Computed values

hexagonal La2O3 (P-3m1), Zr on La's site next to a vacancy of O, in its lowest form at each charge by DD-r²SCAN (remark: not checked against measurements) => relaxation volume of the defect with charge +1, electron chemical potential at the VBM -3.5 Å3, relaxation volume for q = +1, EF at the CBM -3.0 Å3, change in formation energy per unit tensile biaxial strain in the (001) plane for charge state +1 with the Fermi level at the valence band maximum 94 meV/%, rate of change of the formation energy with uniaxial-stress tensile strain along [100], q = +1, Fermi energy at the valence band edge, lowest value over orientations -7 meV/%, max. dE_f/dε over orientations (uniaxial stress ∥ [100], tensile ε > 0, q = +1, EF = E_VBM) 52 meV/%
monoclinic hafnium(IV) oxide (P2₁/c), substitutional zirconium impurity at the hafnium site neighboring a substitutional fluorine impurity at the oxygen site (ZrHf–FO), lowest-energy configuration for each charge state by HSE06 (remark: not checked against measurements) => relaxation volume of the defect with charge -1, electron chemical potential at the VBM 4.7 Å3, relaxation volume for q = -1, EF at the CBM 4.6 Å3, change in formation energy per unit tensile biaxial strain in the (001) plane for charge state -1 with the Fermi level at the valence band maximum -115 meV/%, rate of change of formation energy with axial tensile strain, stress applied along [100] only, charge -1, electron chemical potential at the valence band maximum -88 meV/%
monoclinic zirconium(IV) oxide (P2₁/c), substitutional gallium impurity at the zirconium site neighboring a substitutional carbon impurity at the oxygen site (GaZr–CO), lowest-energy configuration for each charge state by HSE06 (remark: not checked against measurements) => relaxation volume of the defect with charge +1, electron chemical potential at the VBM 1.1 Å3, relaxation volume for q = +1, EF at the CBM 0.5 Å3, change in formation energy per unit tensile biaxial strain in the (001) plane for charge state +1 with the Fermi level at the valence band maximum -148 meV/%, rate of change of formation energy with axial tensile strain, stress applied along [100] only, charge +1, electron chemical potential at the valence band maximum -101 meV/%
wurtzite gallium mononitride, substitutional magnesium impurity at the gallium site neighboring a substitutional cadmium impurity at the gallium site (MgGa–CdGa), lowest-energy configuration for each charge state by r2SCAN (remark: not checked against measurements) => relaxation volume of the defect with charge -1, electron chemical potential at the VBM 11.2 Å3, relaxation volume for q = -1, EF at the CBM 5.5 Å3, change in formation energy per unit tensile biaxial strain in the (001) plane for charge state -1 with the Fermi level at the valence band maximum -222 meV/%, rate of change of formation energy with axial tensile strain, stress applied along [100] only, charge -1, electron chemical potential at the valence band maximum -75 meV/%
hafnium(IV) silicate (I4₁/amd), substitutional vanadium impurity at the hafnium site, lowest-energy configuration for each charge state by HSE06 (remark: not checked against measurements) => relaxation volume of the defect with charge 0 -7.7 Å3
cubic diamond (carbon), carbon vacancy neighboring a substitutional antimony impurity (VC–SbC), in the lowest-lying minimum on its diffusion path by r2SCAN (remark: depends on the cell's size; this method missed its lab check) => relaxation volume of the defect with charge -1, electron chemical potential at the VBM 10.9 Å3, relaxation volume for q = -1, EF at the CBM 10.1 Å3
titanium(IV) carbide (Fm3̄m), N bound to the Ti vacancy, N coordinated to 5 Ti, host C in off-lattice positions by r2SCAN (remark: rough, from a coarse k-mesh) => relaxation volume ΔV_rel -2.3 Å3
4H-carborundum, native carbon interstitial neighboring a substitutional scandium impurity at the silicon site (Cᵢ–Sc_Si), lowest-energy configuration for each charge state by r2SCAN (remark: not checked against measurements) => relaxation volume of the defect with charge +1, electron chemical potential at the VBM 19.5 Å3, relaxation volume for q = +1, EF at the CBM 19.8 Å3, change in formation energy per unit tensile biaxial strain in the (001) plane for charge state +1 with the Fermi level at the valence band maximum -773 meV/%, rate of change of the formation energy with uniaxial-stress tensile strain along [100], q = +1, Fermi energy at the valence band edge, lowest value over orientations -347 meV/%, max. dE_f/dε over orientations (uniaxial stress ∥ [100], tensile ε > 0, q = +1, EF = E_VBM) -233 meV/%
HfZrO4 (Pc), Al on Zr's site next to Ti on Hf's site, an ordered alloy, in its lowest form at each charge by r2SCAN (remark: the pair may not be bound; not checked against measurements) => relaxation volume of the defect with charge -3, electron chemical potential at the VBM 2.3 Å3, relaxation volume for q = -3, EF at the CBM -4.0 Å3
rutile SnO2 (P42/mnm), F on O's site next to In on Sn's site, in its lowest form at each charge by HSE06 (remark: not checked against measurements) => relaxation volume of the defect with charge 0 4.7 Å3, dE_f/dε for biaxial strain in the (001) plane, tension positive, q = 0 -64 meV/%, formation energy change per unit tensile strain under [100] uniaxial stress, defect charge 0 -13 meV/%
θ-aluminum(III) oxide, nitrogen at an interstitial site (Nᵢ), in the lowest-lying minimum on its diffusion path by PBEsol (remark: a rival form or path lies close; not checked against measurements) => relaxation volume of the defect with charge -3, electron chemical potential at the VBM 14.8 Å3, relaxation volume for q = -3, EF at the CBM -6.7 Å3
CuAu-I ordered InGaAs₂, substitutional carbon impurity at the arsenic site neighboring a substitutional carbon impurity at the arsenic site (CAs–CAs), ordered alloy, ground-state structure in each charge state by DD-r²SCAN (remark: not checked against measurements) => relaxation volume of the defect with charge +2, electron chemical potential at the VBM -6.3 Å3, relaxation volume for q = +2, EF at the CBM 25.6 Å3, change in formation energy per unit tensile biaxial strain in the (001) plane for charge state +2 with the Fermi level at the valence band maximum -48 meV/%, min. dE_f/dε over orientations (uniaxial stress ∥ [100], tetragonal cell, tensile ε > 0, q = +2, EF = E_VBM) -47 meV/%, formation energy change per unit tensile strain under uniaxial stress along [100] (tetragonal axes), highest value over orientations, q = +2, EF at the valence band maximum 0 meV/%